magnesium oxide, -2.4% strain along [111], no Poisson relaxation
functional: GW (G₀W₀@PBE)
calculated energy gap: 7.81 eV
measured: unstrained MgO (Fm-3m): band gap 7.7 eV (direct, optical)